First-principles data

When a neutral B interstitial in SrMg6Al2 (space group P4/mmm) (72-atom cell) is calculated with DFT (r2SCAN), the D(E) averaged from about 0.4 eV below to about 0.4 eV above E<sub>F</sub> is 0.392 states/eV per atom.

When a neutral missing silver atom in AgCu<sub>7</sub> (space group P2/m) (cell size N<sub>atoms</sub> = 32) is calculated with r²SCAN+D4, the D(E) averaged from about 0.4 eV below to about 0.4 eV above E<sub>F</sub> is 0.280 states/eV per atom.

We ran DFT (LDA) on a neutral yttrium interstitial in Y<sub>3</sub>InN<sub>2</sub> (space group P6<sub>3</sub>/mmc) (cell size N<sub>atoms</sub> = 36) and found that its D(E) averaged from about 0.4 eV below to about 0.4 eV above E<sub>F</sub> is 0.365 states/eV per atom.

When zirconium replacing niobium in TaNbN (space group P-3m1) (1-in-8 replacement) is calculated with rev-vdW-DF2, the D(E) averaged from about 0.4 eV below to about 0.4 eV above E<sub>F</sub> is 0.433 states/eV per atom.